Simulation summary

When Rb3Bi2 in C2/c is calculated with DFT (PBEsol), the mean bond length between the Rb site and its 10 nearest neighbours is 3.967 angstrom.